{"formula": "Al2 In1 Ni3", "sg": "P4/mmm", "xc": "r²SCAN+rVV10", "volume [Å³ per atom]": 12.7}
{"formula": "Pb4Sn3S7", "sg": "Imm2", "case": "neutral Pb vacancy (site 3 of 4), 28-atom cell, from the pure elements", "xc": "r²SCAN", "formation energy [eV]": 1.29}
{"formula": "C1 P1 Sc3(1 1 0) slab", "sg": "Cmcm", "case": "13.3 Å thick film", "xc": "optPBE-vdW", "density of states within about 0.2 eV of the Fermi level [states/eV per atom]": 0.910}
{"formula": "Cu1 Pd9 Pt2", "sg": "P4/mmm", "xc": "GGA-PBEsol", "density of states within about 0.4 eV of the Fermi level [states/eV per atom]": 1.496, "shear modulus (Hill average) [GPa]": 62.28, "Young's modulus (Hill average) [GPa]": 170.4, "elastic constant C11 [GPa]": 267.7, "elastic constant C12 [GPa]": 190.0, "elastic constant C13 [GPa]": 189.8}
{"formula": "Y6CoNiTe2", "sg": "Pm", "xc": "r²SCAN", "density [g/cm³]": 5.782, "mean distance to the nearest neighbour [Å]": 2.869, "lattice constant a [Å]": 8.087, "lattice constant b [Å]": 3.935, "lattice constant c [Å]": 8.501, "β of the conventional cell [°]": 105.8}
{"formula": "ordered LaTe0.75S0.25(11-20) slab", "sg": "R-3m", "case": "8.7 Å thick film", "xc": "PET-OMat-S (machine-learned potential)", "surface energy [J/m²]": 0.70}
{"formula": "Mo1 S8 Ti1 W2", "sg": "P3m1", "xc": "HSE06+D3(BJ)", "density of states within about 0.4 eV of the Fermi level [states/eV per atom]": 0.091}
{"formula": "Au1 Cu7 Sn8", "sg": "P2/m", "case": "neutral copper-site vacancy (site 4 of 5), 32-atom simulation cell", "xc": "r²SCAN", "mean outward shift of the defect site's first shell of neighbours [Å]": -0.050, "largest shift of a host atom [Å]": 0.120}